DFT results

Formula	Space group	Method	Result
Zn3Sc2Si	Pmc2_1	DFT (r2SCAN)	mean atomic volume 16.8 Å³/atom
SnGa4Sb2Se	I-4	r2SCAN+rVV10	incompressibility 53 GPa
TiFe3Bi3SrO12(0001) surface	R3	r2SCAN+U	specific surface energy 1.04 J m⁻²
In8Ag8Te15Br	C2	HSEsol	magnetic moment per atom 0.00 Bohr magnetons per atom